First-principles data

We ran PBEsol on perovskite-type CaTiO3 co-doped on the Ti sublattice with 1 In and 1 Nb per 8 formula units (lowest-energy configuration found, zero stress, space group P1) (remark: not checked against measurements) and found that its softest optical mode frequency at Γ (40 atoms per cell, LO-TO splitting not included) is 68 1/cm and its highest long-wavelength optical phonon frequency (40-atom cell, no longitudinal-transverse splitting) is 805 1/cm.
When tantalum substituting for antimony in orthorhombic antimony selenide (space group Pnma) (at the 4c position, 5 × Se at ⟨d⟩ = 2.84 Å, under the growth limit most favourable to the dopant (Δμ_Ta = -1.85 eV, Δμ_Sb = 0 eV, zero = pure element)) is calculated with r2SCAN+rVV10 with HSE06 band edges (remark: not checked against measurements), the E_form at the VBM (q = +2) is -0.45 eV, the E_form at the VBM (q = +1) is 0.66 eV, the E_form at the VBM (q = -1) is 3.03 eV and the E_form at the VBM (q = -2) is 4.03 eV.